Simulation summary

Calculations on Ru3Al2Si (space group #65) with linear response in r²SCAN yield an e-ph coupling parameter λ from the r²SCAN meta-GGA of 0.32.
Calculations on RbCuMnSe2 (space group I-4m2) with r²SCAN yield a formation energy of -0.96 eV per atom.
Calculations on LiMoO(PO4) (space group #2) with r²SCAN+U yield a density of 3.86 g/cm3 and a decomposition energy (negative if stable) of 0 meV/atom.
With r²SCAN+rVV10, we obtain for Rh4Si3As (space group #6) an incompressibility of 205 GPa.
With r²SCAN+rVV10, we obtain for Ag2InGaTe4 (space group #82) a shear elastic modulus of 15 GPa and an elastic modulus (E) of 41 GPa.
Calculations on PbSiTe3 (space group #162) with r²SCAN+rVV10 yield a density of 6.36 g/cm3, a decomposition energy (negative if stable) of 45 meV/atom, a cohesive energy Ec of 3.29 eV per atom and a total DOS at the Fermi energy of 0.60 per eV per atom.
With r²SCAN+rVV10, we obtain for Ba4Ga2O7 (space group #14) a shear elastic modulus of 32 GPa and an elastic modulus (E) of 84 GPa.
With r²SCAN, we obtain for MnIr (space group #187) an incompressibility of 204 GPa.